* a free-standing (001) film of 6 cation layers cut from polar orthorhombic (Pca21) ZrO2, polar axis c, 1×2 cell, with 1 × (O²⁻ added on the positive face and O²⁻ taken off on the negative face) per 53 Å² cell: r2SCAN+rVV10 (remark: not checked against measurements; it may have no barrier to the lower form; only metastable) magnitude of the cation off-centring relative to the anions, parallel to the surface, at the centre of the film 0.020 angstrom